DFT results

formula & space group & system & theory & remark & result \\
\hline
HfPd2Te6 & P-3m1 & Pt_Pd center, 1 of 8 replaced & TM & - & density of states within about 0.4 eV of the Fermi level 0.476 states/eV per atom \\
ordered Sc0.4In0.6N & R3m & - & r2SCAN+D3(BJ)-ATM+SOC & - & hole mass (harmonic mean over directions) 0.533 m_e \\
Mg2Cd3S3Se2(11-20) surface & R3m & slab thickness = 8.3 Å & BEEF-vdW & doubtful: it includes the strain energy of another functional's geometry & surface energy 0.41 J/m2 \\
NaHClBr & Cm & (010) surface, 8.8 Å film & GGA-PBEsol & - & surface energy 0.12 J/m2 \\
HfV6P4 & P-6m2 & v_P⁰ center (6-fold site), 33-atom supercell & GGA-PBEsol & - & density of states within about 0.4 eV of the Fermi level 0.852 states/eV per atom \\
Mn3Co3Si2(11-20) surface & R3m & slab thickness = 7.9 Å & r²SCAN & - & mean distance to the nearest neighbour 2.375 Å; distance between the film's outermost nuclei 6.817 Å; shortest distance between two atoms 2.310 Å \\
D019 MoIr3 & - & Y_Ir center, 1 of 18 replaced & r²SCAN & - & substitution energy 1.74 eV \\
La2PdGa10 & - & (101) film, about 13 Å thick (on the ordered crystal's own axes) & GGA-PBEsol & - & work function 4.15 eV \\
Au3Ag & Cmmm & - & HSE & - & density of states within about 0.4 eV of the Fermi level 0.228 states/eV per atom \\
RbLaTl2Br6 & R3 & Cs_Rb center, 1 of 4 replaced & HSE & - & theoretical widest gap near the Fermi level 4.840 eV; theoretical gap between filled and empty levels 4.840 eV \\
ordered W0.2Mo0.8Se2 & Cm & - & HSE06+D3(BJ) & doubtful & mean electron effective mass 0.57 m_e \\
TiNi3Si8 & R-3m & Co_Ni center (site 2 of 2), 1 of 12 replaced & optB88-vdW & - & density of states within about 0.4 eV of the Fermi level 0.381 states/eV per atom \\
HfZrMo(100) surface & I4mm & slab thickness = 8.4 Å & r²SCAN & - & density of states within about 0.2 eV of the Fermi level 1.231 states/eV per atom \\
Hf2TiN(010) surface & Immm & slab thickness = 4.1 Å & HSE & - & density of states within about 0.2 eV of the Fermi level 0.376 states/eV per atom \\
SrMgZnGe2(100) surface & I-4m2 & slab thickness = 8.8 Å & r2SCAN+SOC & - & density of states within about 0.2 eV of the Fermi level 0.317 states/eV per atom \\
perovskite sodium iron trifluoride(100) surface & - & slab thickness = 8.5 Å & r²SCAN & - & ionization energy 3.84 eV \\
RuCu5(100) surface & C2/m & slab thickness = 15.4 Å & r2SCAN+SOC & doubtful: it includes the strain energy of another functional's geometry & surface energy 1.81 J/m2 \\
Mo5Cr3N8 & P3m1 & S substituting for N (site 7 of 8), 12.5% S & r²SCAN & - & lattice constant a 2.829 Å; lattice constant c 22.55 Å; mean distance from the doped site to its 6 nearest neighbours 2.405 Å; change in volume per atom 5.184 % \\
NbRhAl2 & - & (110) slab, ~8 Å thick, indexed on the ordered crystal's axes, outermost Al replaced by Ru & BLYP & - & density of states within about 0.2 eV of the Fermi level 0.852 states/eV per atom \\
PtCu & Pmc21 & Pd substituting for Pt (next to 9 Cu and 3 Pt), 1 in 12 & HSE & - & substitution energy -0.01 eV \\
BeP2 & P21/c & - & PET-OMAD-S+D3(BJ) (machine-learned potential) & - & volume 15.5 Å³/atom \\
A15 W3Si & - & Al_Si center, 1 of 8 replaced & r2SCAN-L & doubtful: it includes the strain energy of another functional's geometry & substitution energy -0.48 eV \\
Ca2Pd3Sb2(100) surface & C2/m & slab thickness = 9.9 Å & r²SCAN & - & surface energy 0.77 J/m2 \\
Zr3Mn3Ge2Si & P-62m & - & GGA-PBEsol & - & elastic constant C13 67.31 GPa; elastic constant C33 151.8 GPa; elastic constant C44 115.7 GPa; largest spin moment on one atom 2.310 μB; Poisson's ratio (Hill average) 0.175; longitudinal speed of sound in a polycrystal 5.250 km/s \\